BaSrLaTaO6 (Cm), +3% uniaxial strain along [001] by DFT-PBEsol => cell volume per atom 15.6 Å³/atom
FeRbF6 (R-3, no. 148), on the lattice of KFeF6 by DFT-PBEsol => bulk elastic modulus 25 GPa